hydroxylated α-Al2O3(1-102), with 4.1 terminal OH and 4.1 bridging OH per nm², recoil ejection of Al(OH) from the surface, one run with Al(OH) recoiling as a unit at an initial 20.88 eV along the outward normal, bound to the surface by 5 Al–O bonds, its Al starting 2.26 Å below the uppermost atom, 1.22 nm² supercell at 0 K by r2SCAN molecular dynamics → maximum slab-atom displacement d_max as the Al(OH) clears the surface 2.20 angstrom
initially bare Al(111), then modified (added Br: 3.6 per nm²), recoil ejection of AlBr from the surface, kick along the outward normal to the group AlBr as a whole with ligands that it shared with its neighbours, which has 9 Al-Al and 1 Br-Al bonds to the surface and whose Al lies 2.66 Å below the highest atom, 0.83 nm² cell at 0 K, one trajectory after a recoil of 3.212 eV by r2SCAN molecular dynamics → maximum slab-atom displacement d_max as the AlBr clears the surface 0.44 angstrom
I-substituted H:Si(100)-(2×1) (0.8 I/nm² replacing H, originally one H per dimer atom), recoil ejection of SiI from the surface, SiI group with 3 Si–Si bonds to the solid and its Si at 2.29 Å below the outermost atom, launched as a whole with 33.0 eV along the outward normal, 1.18 nm² surface cell, T = 0 K, single trajectory by r2SCAN molecular dynamics → maximum slab-atom displacement d_max as the SiI clears the surface 1.09 angstrom